Simulation summary

3C-silicon carbide (space group F4̄3m, No. 216), boron-hydrogen pair (B_{C}–Hᵢ), 3C polytype, charge +1, spin 1/2, about C2v symmetry, nucleus: B with 1 H at 1.18 Å and 4 Si at 2.01 to 2.03 Å, part of the defect and with the most spin; hybrid DFT (HSE06) (remark: probably depends on the cell's size; in a test radical the isotropic part was over 25% off the all-electron value); isotropic ¹¹B hyperfine coupling a: 5.78 MHz; axial ¹¹B hyperfine coupling b (A∥ = a + 2b): 18.9 MHz
adsorbate-free InAs(110), etch step HCl(g) → Cl (on 1 In) + H (on 1 As) (HCl splitting its H-Cl bond, starting over In and As), in-plane cell area of 1.57 nm²; RPBE//r²SCAN+rVV10 (remark: not checked against measurements); activation barrier (from the adsorbed state): 0.03 eV; transition-state energy (relative to the separated reactants): -0.07 eV; reverse barrier: 0.45 eV
the reaction CHCHO* → HCO* + CH* on Rh(100); RPBE//rev-vdW-DF2 (remark: not checked against measurements); reaction energy (each species adsorbed separately): -0.63 eV
SiH₂I₂ on the bare (101̄0) surface of wurtzite ZnO, coverage 0.75 per nm², reacted: split into SiH2I (on O and Zn) and I (on Zn), 1 I-Si bond opened; ωB97M-V//r²SCAN+rVV10 (remark: not checked against measurements; other products may be lower); reactive adsorption energy from the gas (negative if exothermic): -3.44 eV
F-covered monoclinic HfO₂(1̄11), 18.3 F atoms/nm², reaction Hf(NMe2)* + F* + Ga(NMe2)3(g) → Hf(NMe2)2* + GaF(NMe2)2(g) at a top Hf atom (originally bonded to 6 F; already out on the surface, 6.3 Å from its lattice site), with surface reconstruction, 1.31 nm² surface cell; ωB97M-V//r²SCAN+rVV10 (remark: not checked against measurements; includes a rearrangement of the surface; the surface has many rebuilt forms, and lower ones may exist; the surface is metastable, as it has a lower form); reaction energy of the ligand's uptake: 0.30 eV
splitting of Al(CH₃)₃* into Al(CH₃)₂* and CH₃* on the (110) face of molybdenum with preadsorbed iodine at 5.3 × 10¹⁴ cm⁻², A = 1.12 nm²; harmonic transition-state theory on optB88-vdW//rev-vdW-DF2 (remark: the same calculation in rev-vdW-DF2 missed its lab check on clean surfaces' barriers; getting through the layer probably has a higher barrier; DFT didn't follow the whole path; may be too fast, as any rise to the separated fragments isn't counted); log10 of the forward rate constant in s⁻¹ (200 °C): 6.2; log10 of the forward rate constant in s⁻¹ (300 °C): 6.7; log10 of the forward rate constant in s⁻¹ (400 °C): 7.1; log10 of the reaction probability per collision from the gas (300 °C, if the layer doesn't block it): -5.1
amorphous 2:1:1 indium-gallium-zinc oxide, O atom (neighbours In at 2.07 Å (which has 5 O), In at 2.13 Å (6 O), In at 2.24 Å (6 O), In at 2.29 Å (5 O)), quenched structure 5, no defects, broadening of 1 eV, energy axis shifted so the ZnO peak matches experiment; LAK with a full core hole on r²SCAN geometries (remark: such values missed their lab check; a learned potential made the glass); onset of the O K-edge absorption (where the cross-section reaches 0.25 Mb): 531.56 eV; centroid of the O K-edge absorption (over 528 to 548 eV): 538.39 eV; peak energy of the O K-edge absorption (1st of 2 peaks): 533.0 eV; peak energy of the O K-edge absorption (2nd of 2 peaks): 538.6 eV
Al(N(CH3)2)2(EtCp) adsorbed on Al-terminated NiAl(100); rev-vdW-DF2 (remark: this method missed its lab check; an adsorbate's ring lies on the surface, and has nearly left its metal; some starts fell apart, so it may be short-lived); adsorption energy (negative if bound): -4.28 eV; formation energy (against Al(s), CH4(g), NH3(g) and H2(g)): 6.04 eV
NiCl₂ adsorbate on a Ni/Si-terminated NiSi(010) slab (bulk axes b < a < c); RPBE//rev-vdW-DF2 (remark: the same calculation in rev-vdW-DF2 missed its lab check on binding energies; some starts fell apart, so it may be short-lived); harmonic free energy of adsorption at 10 Pa (200 °C): -1.37 eV; harmonic free energy of adsorption at 10 Pa (300 °C): -1.11 eV; harmonic free energy of adsorption at 10 Pa (400 °C): -0.84 eV
gaseous MoBr2(CO)3, name: dibromotricarbonylmolybdenum; G0W0@ωB97X-D3(BJ)//ωB97X-D3(BJ) (remark: not checked against measurements; a ground state's spin is unsure); binding energy of occupied level 13 (counted from the highest, with levels of like energy grouped): 19.4 eV; binding energy of occupied level 14 (counted from the highest, with levels of like energy grouped): 19.9 eV; binding energy of occupied level 15 (counted from the highest, with levels of like energy grouped): 23.7 eV; binding energy of occupied level 16 (counted from the highest, with levels of like energy grouped): 35.5 eV
the gas-phase dissociation Cu(thd)2⁺ → Cu(thd)⁺ + thd, thd: 2,2,6,6-tetramethyl-3,5-heptanedionato; ωB97M-V//ωB97X-D3(BJ) (remark: not checked against measurements; a ground state's spin is unsure); dissociation energy at 0 K: 3.18 eV
gas-phase dissociative ionization e⁻ + ScCp2H → ScCp2 + H⁺ + 2 e⁻; B2GP-PLYP-D3(BJ)//ωB97X-D3(BJ) (remark: not checked against measurements); thermochemical threshold energy at 0 K: 16.50 eV